Computed values

PBEsol run on perovskite SrTiO3, (111) film clamped to the lattice of SrNbO3, space group Cc, pseudocubic axes a ≤ b ≤ c (remark: the same calculation in r2SCAN+rVV10 missed its lab check; the cell is polar, so this may be a frozen ferroelectric's response; r2SCAN+rVV10 missed a lab check of how strain shifts anatase's soft mode; omits the quantum motion that keeps real SrTiO3 non-polar) finished: Δε_soft/ε_ion along b = 0.31